DFT results

crystal	symmetry	system	experimental value	functional	remark	result
BaBi2ZrO6	R-3, rhombohedral	-	-	MACE-MPA-0 (machine-learned potential)	-	incompressibility 60 GPa
LiIn2SbTe2	I-4m2	-1.5% biaxial strain in the (110) plane	-	PET-OMAD-S (machine-learned potential)	-	strain energy per atom 1.810 meV/atom; mean in-plane stress (negative in compression) -0.572 GPa
HfSeS	P-3m1, trigonal	superlattice, 4/4 stacking	-	r2SCAN+D3(BJ)	-	atomic volume 23.6 Å³/atom
VMnGa	I4mm	-	-	optB88-vdW	-	E_f -0.22 eV/atom
Ba3Lu4O9	R32, rhombohedral	+1.8% shear deformation between [11-20] and [1-100]	-	DFT (PBEsol)	without LO-TO splitting	ω_max(Γ) 677 1/cm
MgYScPt2	F222, orthorhombic	-	-	HSE06 hybrid DFT	-	atomic volume 20.8 Å³/atom
In4Al2AsP5	P3m1	-	-	HSE12s	-	calculated bandgap 1.53 eV
B3P2N	P3m1, trigonal	-	-	DFT (PBEsol)	-	elastic constant C33 526.6 GPa; elastic constant C44 152.8 GPa; Poisson's ratio (Voigt–Reuss–Hill average) 0.210; H_V (empirical estimate) 21.53 GPa; longitudinal sound velocity v_l (polycrystalline) 11.18 km/s; isotropic aggregate V_S 6.776 km/s
Ti2MoNi	P4/mmm	-	-	r2SCAN meta-GGA	-	E_f -0.27 eV/atom
CrNb2CN2	Immm, orthorhombic	biaxial ε_∥ = +3%, (010) plane	-	DFT (PBEsol)	-	magnetization M 0.00 μ_B/atom
2H-ZnS	-	+4.5% shear deformation between [0001] and [11-20]	unstrained ZnS (2H, P63mc): band gap 3.91 eV (2 K, gap at Gamma)	DFT (PBEsol)	-	calculated lowest direct bandgap 2.093 eV
MgAl2HfO6	R3	-	-	DFT (PBEsol)	-	E_f -3.11 eV/atom